Calculated properties

Task: estimate the r²SCAN result for trigonal ZnPt₂O₆ (P3̄1m).
Answer: resistivity times mean free path along worst axis 51.1 ×10⁻¹⁶ Ω m² and spin polarisation of current -100 %

Q: What does r²SCAN give for orthorhombic Sr₅Ga₂ (Ibam)?
A: The resistivity times mean free path along worst axis is 684 ×10⁻¹⁶ Ω m².

Q: What does r²SCAN give for tetragonal Ag₃F₂ (I4/mmm)?
A: The resistivity times mean free path along worst axis is 152 ×10⁻¹⁶ Ω m².

Task: estimate the r²SCAN result for rhombohedral MnZr₂TiS₆ (R3).
Answer: resistivity times mean free path along worst axis 168 ×10⁻¹⁶ Ω m² and spin polarisation of current -99 %

Q: What does r²SCAN give for orthorhombic Pd₂SnBi (Pbcm)?
A: The resistivity times mean free path along worst axis is 14.3 ×10⁻¹⁶ Ω m².

Q: What does r²SCAN give for monoclinic dimolybdenum phosphide (Mo₂P) (P2₁/m)?
A: The resistivity times mean free path along worst axis is 30.3 ×10⁻¹⁶ Ω m².

Q: What does r²SCAN give for Cu2AuAlS4 (I-42m)?
A: The resistivity times mean free path along worst axis is 21.5 ×10⁻¹⁶ Ω m² and the spin polarisation of current is 0.0 %.

Task: estimate the r²SCAN result for orthorhombic LaPd₂Sn (Pnma).
Answer: resistivity times mean free path along worst axis 76.0 ×10⁻¹⁶ Ω m²